When a neutral Ga-on-Mg antisite (13-fold site) in Mg4GaSn3 in P4/mmm (32-atom cell, from the pure elements) is calculated with HSE (remark: doubtful: it includes the strain energy of another functional's geometry), the formation energy E_f is 0.42 eV. When a neutral Mo_Pt center (site 3 of 5) in intermetallic MoFePt14 in #123 (32-atom supercell, referenced to the pure elements) is calculated with GGA-PBEsol, the formation energy E_f is -1.04 eV. When a neutral Rh vacancy in TaRh in P4/nmm (32-atom cell, Rh-rich) is calculated with GGA-PBEsol, the formation energy E_f is 2.06 eV. When a neutral O_i center in Zr4C2SbAs in #187 (32-atom supercell, referenced to the pure elements) is calculated with GGA-PBEsol, the formation energy E_f is -1.94 eV. We ran r²SCAN on a neutral C interstitial in Pt9Zn2Sn in P4/mmm (24-atom cell, from the pure elements) and found that its formation energy E_f is 2.45 eV. We ran r²SCAN+rVV10 on a neutral Se vacancy (site 1 of 2) in Cd2Hg3S3Se2 in Imm2 (30-atom cell, from the pure elements) and found that its formation energy E_f is 1.92 eV. When a neutral V_Ru center in rutile-type RuO2 (O-rich environment, 24 atoms per supercell) is calculated with GGA-PBEsol, the formation energy E_f is -0.54 eV. When a neutral Ta_Ti center (site 1 of 2) in Ti4TaNb3C8 (titanium tantalum niobium carbide) in #12 (48-atom supercell, referenced to the pure elements) is calculated with r²SCAN+SOC (remark: doubtful: it includes the strain energy of another functional's geometry), the formation energy E_f is 0.55 eV.